Calculated properties

α-cristobalite SiO₂(101) slab with single (Q3) silanols at a coverage of 4.9 nm⁻², C atom (in C16H36MgN4; bonded to 2 N and C; one of 2 alike) of reacted bis(N,N'-diisopropylacetamidinato)magnesium (turned into C16H36MgN4 (with H2 from the slab, on O)), coverage 0.61 per nm²
functional: HSE06 ΔSCF on r²SCAN+rVV10 geometries
remark: not checked against measurements; other products may be lower
core-level C 1s binding-energy shift (relative to C bonded to 2 N and C in gaseous Mg(iPr-amd)2): 1.50 eV

amorphous form of Ga₂O₃, Ga atom (neighbours O at 1.86, 1.96, 1.97, 2.03, 2.13 and 2.22 Å; nearest metal Ga at 2.93 Å; 3.04 Å from the defect) at interstitial H (charge 0; as H on metal; nearest metals Ga at 1.8 Å, Ga at 2.3 Å, Ga at 2.7 Å, Ga at 3.0 Å and Ga at 3.0 Å)
functional: LAK on r²SCAN geometries
remark: a learned potential made the glass; the isotropic part lacks core polarization; this form is never the stable one in HSE06
⁶⁹Ga isotropic HFC constant: -18.0 MHz
⁶⁹Ga principal HFCC (smallest in magnitude): -16.9 MHz
intermediate-magnitude principal value of the ⁶⁹Ga hyperfine tensor: -17.9 MHz
principal value of A(⁶⁹Ga) with the largest magnitude: -19.1 MHz

SiC in P63mc, Si vacancy at the Si core of the Frank partial of vacancy type, 4H polytype, Burgers vector 1/4[0001], line along ⟨11-20⟩, fault plane (0001), lowest core structure found, one defect per 12.3 Å of line
functional: r²SCAN
remark: a neighbour fills the vacancy at the core or in the bulk
distance from the dislocation core center to the most stable site, q = +1: 0.8 angstrom

anatase TiO2 in I41/amd, Co on Ti's site, in its lowest form at each charge
functional: HSE06
remark: the supercell may bias an open shell's anisotropy; not checked against measurements
hydrostatic strain-induced shift in formation energy for charge state q = -1 at ΔV/V = -1.5%, with EF at the valence band maximum: 11 meV
change in defect formation energy at -2% biaxial strain in the (001) plane for charge state -1, with the Fermi level at the VBM: 113 meV
ΔE_form (-1% strain, uniaxial stress ∥ [100], q = -1, EF at VBM, most stable orientation): 8 meV

transition structure for gas-phase silyl-group transfer between SiH(CH₃)₃ and Si₂H₆ to form CH₃Si(CH₃)₂SiH₃ and SiH₄, singlet path
functional: ωB97X-D3(BJ)
absolute value of the imaginary frequency: 354 cm^-1
interatomic distance of the additional Si···Si contact between the reactants: 2.57 angstrom
Mayer bond order of the additional Si–Si bond between the two reactants: 0.43
net Hirshfeld charge on the first reactant moiety: 0.05 e

reaction of the SiO₂ model cluster Si(OSiH₃)₂(OH)-OSiH₃ with HF₂⁻ and NH₄⁺ in water that breaks the Si–O bond, 3 further explicit waters, etchant at 1 mol/L, its parts already together, associative path
functional: r²SCAN-D4/SMD//B3LYP-D4
remark: this method missed its lab check; the change with temperature is unreliable
log10(k_Eyring/s⁻¹) per bond at 80 °C with 1 mol/L pre-associated etchant: 3.7

bare Au(111), ordered monolayer of the thiol C11H24S (R-SH → RS* + ½ H2, R = undecyl), 4.58 molecules per nm², 1 per cell
functional: BEEF-vdW on rev-vdW-DF2 geometries
remark: not checked against measurements; without the herringbone reconstruction
work function of the surface without the monolayer: 5.34 eV

bare Mo(110), reaction Ru(EtCp)2 → C14H17Ru* + H* (by C-H scission; Ru(EtCp)2 = bis(ethylcyclopentadienyl)ruthenium) at a full inhibitor layer of butylphosphonic acid (bound by BuPO3H2 → PC4H10O3* + ½ H2; 5.9 per nm²), less one molecule per cell,, 1.54 nm² cell, gas at 10 Pa
functional: transition-state theory on rev-vdW-DF2//r²SCAN+rVV10
remark: not checked against measurements; a structure isn't fully relaxed; from a constrained structure, not a true saddle; the final products' energy is unknown; the reference layer relaxed to a lower form; with estimated vibrations
common logarithm of the net per-site reaction rate in s⁻¹ at 150 °C, competition from other reactions ignored: -46.4
common logarithm of the net per-site reaction rate in s⁻¹ at 250 °C, competition from other reactions ignored: -37.8
common logarithm of the net per-site reaction rate in s⁻¹ at 350 °C, competition from other reactions ignored: -31.9

amorphous In-Ga-Zn-O (In:Ga:Zn = 1:2:1), O atom (bonded to 2 Ga and 1 Zn at 1.87 to 1.97 Å), defect-free, quenched sample 4
functional: LAK on r²SCAN geometries
remark: such values missed their lab check; a learned potential made the glass
¹⁷O C_Q: 5.08 MHz

a-InGaZnO₄ (cooling rate 3 K/ps), O atom (bonded to 1 In and 2 Ga; 3.94 Å from the defect) at interstitial H (charge -1; as a hydroxyl; nearest metals Ga at 2.4 Å, In at 2.5 Å, In at 2.8 Å, In at 3.2 Å and Zn at 3.3 Å)
functional: HSE06 on r²SCAN geometries
remark: such values missed their lab check; a learned potential made the glass; it may ionize in a larger cell; metals trap two of the electrons, and in HSE06 such forms are almost never as stable as charge +1; includes a lasting rearrangement of the glass
¹⁷O C_Q: 2.09 MHz

extra Ca atom in organosilicate glass (SiCOH) whose bridges are one-quarter CH₂, charge +1, mean over cells' lowest sites
functional: r²SCAN
remark: this method missed its lab check; the glass is a bond-switching model
separation of the calcium atom from its closest neighbor: 2.42 angstrom

4-atom Ta cluster on the TiN(111) surface terminated with a monolayer of O substituting for the next N layer, lowest form found, unreacted with the surface
functional: PBEsol
remark: the same calculation in r2SCAN+rVV10 missed its lab check; a much lower form may have been missed; a larger cell may hold a lower, longer shape; rests on an intact structure that is metastable against reacting with the surface; an idealized termination
energy gain per atom on clustering of isolated adatoms (positive if clustering is favorable): -0.26 eV
energy required to detach a single atom from the cluster onto the bare surface as an isolated adatom: 0.71 eV
formation energy per atom relative to the bulk metal: 2.42 eV
per-atom atomization energy of the supported cluster, to free atoms and the bare surface: 6.52 eV
dissociation energy into adsorbed 2-atom and 2-atom clusters: 3.54 eV

Si4O5N2 on Si(001), Si atom (bonded to 1 O at 1.64 Å and 3 Si at 2.31 to 2.36 Å; bonded to the added O; 2.1 Å into the Si from the interface) at interstitial O (charge 0; 0.9 Å into the Si from the interface) in a stack
functional: HSE06 ΔSCF
remark: atoms' shifts narrowly missed their lab check; one small model of the interface; the frozen core made Si's shifts 12% too large in test molecules
binding-energy shift of the Si 2p photoemission line from its mean position in the defect-free Si interior: 0.83 eV

initially bare Ir(111), after adsorbing 5.2 S per nm², reaction S(g) → S(surface), 0.76 nm² cell
functional: rev-vdW-DF2//r²SCAN+rVV10
remark: r2SCAN+rVV10 missed its lab check
mean ΔE_rxn from zero up to this coverage: -5.47 eV

monoclinic (P21/c) HfO2 with Bi on 12.5% of the cation sites and compensating vacancies on 3.12% of the O sites, stress-free, one quasi-random Hf28Bi4O62 cell
functional: PBEsol
remark: not checked against measurements
shortest cell edge in the pseudocubic setting: 5.177 angstrom
length of the middle pseudocubic axis: 5.193 angstrom
longest cell edge in the pseudocubic setting: 5.382 angstrom

O vacancy–H complex near the amorphous Al₂O₃/bixbyite In₂O₃(001) interface, 5.2 Å into the amorphous Al2O3 from interface 1
functional: HSE06
remark: one site in one model; the defect moves or rebonds away from this site; the passivant doesn't stay bonded at the defect; includes a wider rearrangement of the stack; not checked against measurements
binding energy (positive if bound) relative to interstitial H 4.9 Å into the amorphous Al2O3 (Fermi level at the CBM of bixbyite In2O3): 3.01 eV

h-BN in P63/mmc, interstitial Ta
functional: HSE06
nearest-neighbor Ta-N distance (charge state +2): 2.32 angstrom
nearest-neighbor Ta-N distance (charge state +1): 2.31 angstrom
nearest-neighbor Ta-B distance (charge state 0): 2.31 angstrom
nearest-neighbor Ta-B distance (charge state -1): 2.29 angstrom

gas-phase reaction SiCl2(OH2) → SiCl2 + H2O
functional: CCSD(T)//PBE0-D3(BJ)
remark: not checked against measurements
bond strength as the dissociation enthalpy at T = 298 K: 39.9 kJ/mol

N_O defect in a TiN(111)/orthorhombic Hf₀.₅Zr₀.₅O₂/TiN(111) capacitor, 1.1 Å from the electrode's outer plane at interface 1, at a site bonded to 3 Ti + 1 Zr, 6.3×10¹³ per cm²
functional: PBEsol
remark: one site in one model; the oxide holds a little charge at the Fermi level; only its sign was checked against measurements
ΔSBH for electrons (positive = increase in effective work function): -0.01 eV

gas-phase dissociative ionization e⁻ + SiH2(SiMe3) → SiH2⁺ + SiMe3 + 2 e⁻
functional: CCSD(T)//ωB97X-D3(BJ)
remark: not checked against measurements
thermochemical onset at 0 K: 11.64 eV

monoclinic HfO2 in P21/c, W on Hf's site, charge +1, spin 1/2, about C1 symmetry, nucleus: Hf with 7 O at 2.03 to 2.23 Å, 3.92 Å from the atom with the most spin
functional: PBEsol on HSE06 geometries
remark: hardly checked against measurements for such a metal; the isotropic part lacks core polarization
¹⁷⁷Hf Fermi contact hyperfine interaction: 7.33 MHz
¹⁷⁷Hf anisotropic hyperfine parameter b (A∥ = a + 2b): 0.44 MHz

shorted FeCAP made of (111)-oriented Pca21 Hf₀.₅Zr₀.₅O₂ and Ru(0001) electrodes, 6 cation planes thick, ordered alloy, hcp Ru strained to fit the film, abrupt single-domain model, polarization counted from cubic fluorite, with 1/2 O added for each outermost cation at its top interface
functional: r²SCAN+rVV10
remark: not checked against measurements; such voltages were far off in lab checks, mostly with the wrong sign
built-in voltage Vbi (top minus bottom electron barrier, D = 0): 0.38 V

adsorbed CH₃CHCH₂ on Co/Si-terminated CoSi(100)
functional: rev-vdW-DF2
d_min(C–Co), adsorbate C to surface Co: 2.06 angstrom
longest C-H bond length in the adsorbate: 1.10 angstrom
longest intra-adsorbate C-C bond length: 1.51 angstrom

short-circuited Pt/PbTiO₃/Pt heterostructure (tetragonal P4mm film, all layers (001)-oriented), 16 cation planes thick, ending in TiO2 below and PbO above, fcc Pt strained to fit the film, abrupt single-domain model, polarized away from the top interface
functional: r²SCAN+rVV10
remark: not checked against measurements; a band edge is near the Fermi level in r2SCAN+rVV10, so carriers may spill into the film
electric field across the film thickness (negative when opposing the polarisation): -3.6 MV/cm

a 3-layer stack of GaSe in AbbA CaaC AccA stacking, sites lettered from the bottom, anions in capitals
functional: LDA
remark: not checked against measurements
site-averaged electrostatic potential difference φ_2 − φ_1 (layers indexed bottom to top): 41.2 mV
site-averaged electrostatic potential difference φ_3 − φ_2 (layers indexed bottom to top): -10.2 mV

non-crystalline Ga-Zn oxide of metal composition Ga:Zn = 1:1, O vacancy (charge +1; the missing O was bonded to 3 Ga; nearest metals Ga at 1.6 Å, Ga at 1.9 Å, Ga at 2.7 Å, Zn at 3.2 Å and Zn at 3.2 Å)
functional: LAK on r²SCAN geometries
remark: not checked against measurements; a learned potential made the glass; this form is never the stable one in HSE06
RMS field spread σB of the whole In, Ga and H EPR hyperfine pattern about its center of gravity: 47.7 mT
RMS field spread σB of the whole In, Ga and H EPR hyperfine pattern about its center of gravity (largest single-nucleus contribution excluded): 27.8 mT
PR_spin (fraction of cell, ≈160 atoms): 0.047

Pd₂LaSi₂ in I4/mmm
functional: PBEsol
remark: not checked against measurements
e-ph coupling constant: 0.421
λtr along the a axis: 0.516
transport electron-phonon coupling strength λtr for current along c: 0.388
logarithmic average phonon frequency ω_log: 14.6 meV

Si in Fd3̄m, in shear on (111) along [1-10], other stresses relaxed
functional: HSE06 on r²SCAN geometries
remark: the same calculation in r2SCAN missed its lab check; a rough estimate, from a coarse k-mesh
theoretical strength in shear τth (estimated at the strain of the r²SCAN stress peak): 10.1 GPa

CH₃C(CH)CH₃(a) → CH₃C(C)CH₃(a) + H(a) on CoAl(110)-Al/Co
functional: optB88-vdW//rev-vdW-DF2
remark: not checked against measurements
ΔE_rxn (species adsorbed separately): -0.60 eV

W on Te's site in free-standing monolayer 2H-WTe2
functional: rev-vdW-DF2
remark: such values missed their lab check
(+/0) charge transition level above the VBM: 0.25 eV
(+/0) charge transition level below the CBM: 0.84 eV
(+1/0) charge transition level relative to the vacuum level: -4.64 eV
(0/−) charge transition level above the VBM: 0.84 eV
(0/−) charge transition level below the CBM: 0.25 eV
(0/-1) charge transition level relative to the vacuum level: -4.05 eV

dissociation of adsorbed SiF into adsorbed F and adsorbed Si on the Si-terminated Mo₃Si(110) surface
functional: optB88-vdW//rev-vdW-DF2
remark: not checked against measurements
ΔE_rxn (species adsorbed separately): -0.04 eV

zinc-blende GaAs in F-43m, vacancy of As, charge 0, spin 1/2, about Cs symmetry, nucleus: Ga with 4 As at 2.45 to 2.46 Å, 4.13 Å from the atom with the most spin
functional: HSE06
remark: this charge is never the stable one
Voronoi spin population of the atom: 0.023 electrons
atomic s spin population ρs (PAW sphere): 0.007 electrons
atomic p spin population ρp (PAW sphere): 0.011 electrons
atomic d spin population ρd (PAW sphere): 0.003 electrons